a Σ11(332) grain boundary in Cu with O in hole 1 / LDA (VASP, on a learned potential's structure, mesh ang: 32) / ΔE_seg per defect -1.14 eV / grain-boundary energy γ_GB 0.23 J/m²
Σ19(331) boundary in rhodium with oxygen occupying interstitial position 1 / r2SCAN (VASP, on a learned potential's structure, cutoff ev: 450, mesh ang: 32, semicore: True) / ΔE_seg per defect -1.53 eV
P for Si in plane 2 (site 1, with 1 Ti and 4 Si as neighbours) at a contact of amorphous Ti0.50Si0.50 on Si, sample 7 / r2SCAN (VASP, relaxed) / energy change on segregation from the bulk -0.36 eV / change in electron barrier height (ΔΦ_B,n) -0.190 eV / added volume ΔV from the dopant -2.27 Å3
Si hopping along O-Sn(for Si⁴⁺)-O at a Si(110)/SiO2 interface, model D (around 18: Si-O-Si 130° and 127°) / HSE / form. energy w.r.t. the atom in c-Si 2.06 eV / energy change ΔE of the diffusion jump 0.280 eV
a (10-14) grain boundary in Ru with O in hole 1 / r2SCAN (our DFT code, on a learned potential's structure, grain ang: 14, mesh ang: 32, relaxed ang: 10) / ΔE_seg per defect -2.47 eV
a Σ7(123) grain boundary in Mo with O in hole 1 / r2SCAN (CP2K, on a learned potential's structure, mesh ang: 28, transmission mesh ang: 130) / specific resistance 1.104 fΩ m²
tin atom replacing silicon at film site 10, with 4 titanium and 3 silicon neighbours, in wide sample 10 of an amorphous Ti0.50Si0.50 contact to silicon / HSE06+SOC / energy change on segregation from the bulk -0.5 eV / change in electron barrier height (ΔΦ_B,n) -0.02 eV
Σ17(410) grain boundary in Cu with C at both interstitial site 2 and the loose substitutional site, and S at the tight substitutional site / r²SCAN / ΔE_seg per defect -1.33 eV / grain-boundary energy γ_GB -1.45 J/m² / excess volume 1.46 Å / specific resistance 1.237 fΩ m²
Si hopping along Si⁰-Si²⁺-O at a Si(001)/SiO2 interface, model A (entry 38: Si-Si 2.34 Å, Si-O-Si 143°) / r2SCAN (CP2K, relaxed, arrangements: 3) / form. energy w.r.t. the atom in c-Si 4.01 eV
SiHF insertion into H3Si-SnH3 / ωB97M-V (PySCF, def2-TZVPD) / insertion barrier ΔE‡ 8.97 kJ mol⁻¹
Sn-doped a-Ti0.33(Si,Ge)0.67/Si0.5Ge0.5 contact sample 3 (dopant on Si site 2, layer 4, neighbors: 4 Si) / r2SCAN (VASP, relaxed, k points: 4, spin orbit: False) / energy change on segregation from the bulk 0.15 eV / change in electron barrier height (ΔΦ_B,n) -0.025 eV / added volume ΔV from the dopant 7.65 Å3
P hopping along Si⁴⁺-O-Si⁴⁺ in amorphous SiO2, model A (across 5: Si-O-Si 125°) with charge +1 / r2SCAN (VASP, relaxed, arrangements: 3) / defect formation energy relative to the atom in c-Si and an equally charged host -0.67 eV
oxygen on Rh(111) at -2% strain / PET-MAD (a learned potential) / O adatom adsorption energy (1/4 ML) -2.78 eV / adsorption energy E_ads of the O added between 1/4 and 1/2 ML -2.28 eV / O adsorption energy (θ = 1/2 → 1 ML) -0.98 eV / wavenumber of the perpendicular mode of adsorbed O at 1/4 ML 532 cm-1
Σ5(210) grain boundary of Ir doped interstitially with Si at site 1 / HSE06 (our DFT code, on a learned potential's structure, mesh ang: 24) / ΔE_seg per defect -1.53 eV
As for Ge in plane 5 (site 3, with 2 Ge and 2 Si as neighbours) at a contact of amorphous Ti0.50(Si,Ge)0.50 on Si0.5Ge0.5, sample 22 / r2SCAN (VASP, relaxed) / energy change on segregation from the bulk -0.29 eV / change in electron barrier height (ΔΦ_B,n) -0.816 eV / added volume ΔV from the dopant 1.71 Å3
variant 2 of the Ru (10-14) GB / r2SCAN (our DFT code, on a learned potential's structure, transmission mesh ang: 130) / specific resistance 0.514 fΩ m²